Simulation summary

Task: estimate the r²SCAN result for Ti3GeO8 in C222.
Answer: index of refraction for a-polarized light 2.336, n (E ∥ b) 2.315 and n_c 2.335

Q: What does r²SCAN give for Hf2TiPd4Sb4 in I-42m?
A: The n (E ⊥ c) is 4.282 and the n_c is 4.183.

Task: estimate the r²SCAN result for Ga2Te3 in I41md.
Answer: n (E ⊥ c) 2.727 and n_c 2.612

Task: estimate the r2SCAN and r2SCAN+U result for Zn2Mo3O8 in P6_3mc.
Answer: n (E ⊥ c) 2.659 and n_c 2.124

Q: What does r²SCAN give for C18H12N6O4Zn in C2?
A: The refractive index for light polarized at θ = 71° from z and φ = 0° from x is 1.490, the refractive index for light polarized at θ = 19° from z and φ = 180° from x is 1.776 and the n (E ∥ b) is 1.801.

Q: What does r²SCAN give for Zn2SiO5 in Imm2?
A: The index of refraction for a-polarized light is 1.708, the n (E ∥ b) is 1.636 and the n_c is 1.631.

Q: What does r²SCAN give for ordered YAgSe1.5S0.5 in Cm?
A: The refractive index for light polarized at θ = 1° from z and φ = 0° from x is 2.683, the refractive index for light polarized at θ = 89° from z and φ = 180° from x is 2.791 and the n (E ∥ b) is 2.818.

Task: estimate the r²SCAN result for SrGeO4H2 in I-42d.
Answer: n (E ⊥ c) 1.726 and n_c 1.685